Compound; Symmetry; Functional; Result
HgGa2O4; Fd-3m; HSE06 hybrid DFT; "calculated minimum direct band gap 2.22 eV; ρ 8.20 g/cm³; energy above the lowest-energy combination of other phases 44 meV per atom"
CsY(TeO3)2; P21/c; HSE06 hybrid DFT; calculated minimum direct band gap 4.68 eV